First-principles data

When a Ga vacancy with added 3 H near the interface of amorphous SiO2 on amorphous InGaZnO4 (2.6 Å into the a-InGaZnO4 from interface 1) is calculated with DFT (r2SCAN) (remark: one site in one model; a metastable level in HSE06; the glass itself may hold the carrier; includes a wider rearrangement of the stack; the same calculation in HSE06 missed its lab check), the transition level above valence band of amorphous InGaZnO4 (+2/+1) is 1.28 eV.